Computed values

Crystal, Case, Theory, Remark, Fermi level above the amorphous In₂O₃ VBM at which charge states +2 and +1 have equal formation energy [eV]
Sn on In's site with added F near the interface of amorphous HfO2 on amorphous In2O3, 6.6 Å into the amorphous In2O3 from interface 1, TASK, one site in one model; a metastable level in HSE06; the glass itself may hold the carrier; the passivant doesn't stay bonded at the defect; includes a wider rearrangement of the stack; involves a charge at which the stack's own anions bond to each other; the same calculation in HSE06 missed its lab check, 1.09